Lu2ScF9 (space group R-3)
functional: r²SCAN
hole effective mass m$_h$* harmonically averaged over directions: 2.814 m_e
maximum phonon frequency at Γ (simulation cell): 568.8 cm-1
enthalpy of mixing ΔH$_{mix}$ from the P-3m1 end members LuF$_3$ and ScF$_3$: 3.878 meV atom⁻¹

RbK3Na4S4 (space group I4mm)
functional: PBEsol
remark: doubtful
hole effective mass m$_h$* harmonically averaged over directions: 1.431 m_e